{"formula": "In3PAs2", "sg": "Pm", "xc": "PET-OMat-S (machine-learned potential)", "Hill shear modulus [GPa]": 27.51, "E_Hill [GPa]": 69.96, "Voigt-Reuss-Hill Poisson ratio ν_VRH": 0.272, "Vickers hardness (empirical model) [GPa]": 4.154, "longitudinal sound speed in the polycrystalline material [km s⁻¹]": 4.151, "S-wave velocity of the polycrystalline material [km s⁻¹]": 2.325}
{"formula": "Al₂AsGa₆P₄Sb₃", "sg": "Cm", "xc": "PET-OMat-S (machine-learned potential)", "Hill shear modulus [GPa]": 36.39, "E_Hill [GPa]": 90.62, "largest normal-mode wavenumber at the simulation cell's Brillouin-zone center [cm^-1]": 378.7, "excess enthalpy over a mechanical mixture of Pm Ga₃AlP₂Sb₂ and Pm Ga₃AlP₂As₂ [meV per atom]": 6.152, "Voigt-Reuss-Hill Poisson ratio ν_VRH": 0.245, "Vickers hardness (empirical model) [GPa]": 5.494}
{"formula": "Ba₆GaSb₂", "sg": "P6̄2m", "xc": "PET-MAD-S 1.6 (machine-learned potential)", "Hill shear modulus [GPa]": 13.26, "E_Hill [GPa]": 33.70, "elastic stiffness constant C11 [GPa]": 41.78, "elastic stiffness constant C12 [GPa]": 18.72, "elastic stiffness constant C13 [GPa]": 14.84, "elastic stiffness constant C33 [GPa]": 40.23}
{"formula": "K₂ScTe₈Y", "sg": "P422", "xc": "DFT (PBEsol)", "Hill shear modulus [GPa]": 17.46, "E_Hill [GPa]": 44.04, "largest normal-mode wavenumber at the simulation cell's Brillouin-zone center [cm^-1]": 197.2, "excess enthalpy over a mechanical mixture of P4/nbm KScTe₄ and P4/nbm KYTe₄ [meV per atom]": 0.529, "Voigt-Reuss-Hill Poisson ratio ν_VRH": 0.261, "longitudinal sound speed in the polycrystalline material [km s⁻¹]": 3.187}
{"formula": "Co₃FeMnNiPd₂", "sg": "C2/m", "xc": "MACE-MPA-0 (machine-learned potential)", "Hill shear modulus [GPa]": 80.37, "E_Hill [GPa]": 208.1, "largest normal-mode wavenumber at the simulation cell's Brillouin-zone center [cm^-1]": 245.8, "excess enthalpy over a mechanical mixture of C2/m MnFeCo₃Ni₃ and C2/m MnFeCo₃Pd₃ [meV per atom]": 14.49, "Voigt-Reuss-Hill Poisson ratio ν_VRH": 0.294, "longitudinal sound speed in the polycrystalline material [km s⁻¹]": 5.481}
{"formula": "MgNb2C", "sg": "Cm", "xc": "r2SCAN meta-GGA", "Hill shear modulus [GPa]": 73.41, "E_Hill [GPa]": 185.6, "Voigt-Reuss-Hill Poisson ratio ν_VRH": 0.264, "longitudinal sound speed in the polycrystalline material [km s⁻¹]": 6.311, "S-wave velocity of the polycrystalline material [km s⁻¹]": 3.572, "elastic Debye temperature θD [K]": 469.1}
{"formula": "AlB₄Ga₃N₈", "sg": "P3m1", "xc": "DFT (PBEsol)", "Hill shear modulus [GPa]": 137.8, "E_Hill [GPa]": 349.0, "elastic stiffness constant C11 [GPa]": 408.3, "elastic stiffness constant C12 [GPa]": 172.6}
{"formula": "Bi₄MnRu", "sg": "P2/m", "xc": "MACE-MPA-0 (machine-learned potential)", "Hill shear modulus [GPa]": 26.06, "E_Hill [GPa]": 67.98, "largest normal-mode wavenumber at the simulation cell's Brillouin-zone center [cm^-1]": 182.3, "Voigt-Reuss-Hill Poisson ratio ν_VRH": 0.304, "longitudinal sound speed in the polycrystalline material [km s⁻¹]": 2.932, "S-wave velocity of the polycrystalline material [km s⁻¹]": 1.556}
{"formula": "Ni₇Si₃", "sg": "C2/m", "xc": "PET-OMat-S (machine-learned potential)", "Hill shear modulus [GPa]": 72.96, "E_Hill [GPa]": 195.1, "Voigt-Reuss-Hill Poisson ratio ν_VRH": 0.337, "longitudinal sound speed in the polycrystalline material [km s⁻¹]": 6.271, "S-wave velocity of the polycrystalline material [km s⁻¹]": 3.111, "elastic Debye temperature θD [K]": 468.7}
{"formula": "Ru₂Ti₃", "sg": "P4/mmm", "xc": "MACE-MPA-0 (machine-learned potential)", "Hill shear modulus [GPa]": 87.02, "E_Hill [GPa]": 227.1, "elastic stiffness constant C11 [GPa]": 359.8, "elastic stiffness constant C12 [GPa]": 111.2, "elastic stiffness constant C13 [GPa]": 122.6, "elastic stiffness constant C33 [GPa]": 315.6}
{"formula": "Co₂Cu₃Ni₆Ru₄", "sg": "C2/m", "xc": "PET-OMat-S (machine-learned potential)", "Hill shear modulus [GPa]": 94.76, "E_Hill [GPa]": 246.0, "largest normal-mode wavenumber at the simulation cell's Brillouin-zone center [cm^-1]": 276.0, "excess enthalpy over a mechanical mixture of P3̄m1 Co₂Ni₂Cu and P3̄m1 Ru₂Ni₂Cu [meV per atom]": 10.24, "Voigt-Reuss-Hill Poisson ratio ν_VRH": 0.298, "longitudinal sound speed in the polycrystalline material [km s⁻¹]": 5.752}
{"formula": "Mo₄TaW", "sg": "Cmmm", "xc": "PET-OMat-S (machine-learned potential)", "Hill shear modulus [GPa]": 111.1, "E_Hill [GPa]": 290.4, "Voigt-Reuss-Hill Poisson ratio ν_VRH": 0.307, "longitudinal sound speed in the polycrystalline material [km s⁻¹]": 5.582, "S-wave velocity of the polycrystalline material [km s⁻¹]": 2.947, "elastic Debye temperature θD [K]": 387.7}
{"formula": "CuHf₂N₄Y", "sg": "Cmcm", "xc": "DFT (PBEsol)", "Hill shear modulus [GPa]": 133.4, "E_Hill [GPa]": 331.8, "largest normal-mode wavenumber at the simulation cell's Brillouin-zone center [cm^-1]": 742.5, "Voigt-Reuss-Hill Poisson ratio ν_VRH": 0.244, "longitudinal sound speed in the polycrystalline material [km s⁻¹]": 6.287, "S-wave velocity of the polycrystalline material [km s⁻¹]": 3.661}
{"formula": "Br₃I₃IrLi₂", "sg": "P1", "xc": "r2SCAN+D3(BJ)", "Hill shear modulus [GPa]": 6.76, "E_Hill [GPa]": 17.98, "Voigt-Reuss-Hill Poisson ratio ν_VRH": 0.330}
{"formula": "Cu4In4Te3SeS4", "sg": "P1", "xc": "PET-OMat-S+D3(BJ) (machine-learned potential)", "Hill shear modulus [GPa]": 20.45, "E_Hill [GPa]": 54.95, "largest normal-mode wavenumber at the simulation cell's Brillouin-zone center [cm^-1]": 321.7, "excess enthalpy over a mechanical mixture of P1 CuInSeS and P1 CuInTeS [meV per atom]": 2.931, "Voigt-Reuss-Hill Poisson ratio ν_VRH": 0.344, "longitudinal sound speed in the polycrystalline material [km s⁻¹]": 3.931}
{"formula": "CaO₂", "sg": "Immm", "xc": "r2SCAN meta-GGA", "Hill shear modulus [GPa]": 42.00, "E_Hill [GPa]": 110.8, "Voigt-Reuss-Hill Poisson ratio ν_VRH": 0.319, "longitudinal sound speed in the polycrystalline material [km s⁻¹]": 7.086, "S-wave velocity of the polycrystalline material [km s⁻¹]": 3.656, "elastic Debye temperature θD [K]": 522.4}